First-principles data

beta-GeTe, neutral tellurium on the germanium site, 32-atom host supercell by GGA-PBEsol (remark: doubtful) -> density of states within about 0.4 eV of the Fermi level 0.245 states/eV per atom
Cu3Sn in P63/mmc, neutral Cu vacancy, 24-atom cell by GGA-PBEsol -> density of states within about 0.4 eV of the Fermi level 0.285 states/eV per atom
titanium silicide (TiSi) in Cmmm, (100) slab, film 14.5 angstroms in thickness by GGA-PBE -> work function 3.82 eV
scandium indium gallium nitride (Sc₃InGa₂N₆) in Cm, oxygen at the nitrogen position (next to 1 Ga and 5 Sc), 1-in-12 replacement by r²SCAN -> calculated widest gap near the Fermi level 1.807 eV, calculated gap between filled and empty levels 0.000 eV